First-principles data

## ordered Hf0.5Ti0.5O2 (#26), neutral Cu in an interstitial position (Cu_i), 24-atom cell
r²SCAN results
remark: doubtful
total spin magnetic moment of the cell: 1 μB
highest spin moment of any atom: 0.258 μB